First-principles data

[rev-vdW-DF2] Pb2Sn8SeSTe8 in Cmmm: energy of mixing from PbSn4SeTe4 and PbSn4STe4 in the I4/mmm structure = 0.152 meV/atom